compound  system  functional  remark  upper-bound log10 k(p→∞) at 200 °C, with k in s⁻¹  upper-bound log10 k(p→∞) at 300 °C, with k in s⁻¹  upper-bound log10 k(p→∞) at 400 °C, with k in s⁻¹
gas-phase reaction Ru(CO)4(PF3) → Ru(CO)3(PF3) + CO  -  a collision-limit estimate on ωB97M-V//PBE0-D3(BJ)  not checked against measurements  2.7  5.3  7.2
gas-phase reaction WCl5(NMe3) → WCl5 + NMe3  -  a collision-limit estimate on ωB97M(2)//PBE0-D3(BJ)  not checked against measurements; spin-orbit coupling is treated only roughly  6.5  8.5  10.0
gas-phase reaction Zr(NHtBu)(NMe2)3 → Zr(NMe2)3 + NHtBu  -  a collision-limit estimate on r2SCAN-D4//PBE0-D3(BJ)  not checked against measurements  -21.3  -14.1  -9.0
gas-phase reaction MoO2(acac)2 → MoO2(acac) + acac  acac: acetylacetonato  a collision-limit estimate on PBE0-D3(BJ)  not checked against measurements  -11.6  -5.9  -1.9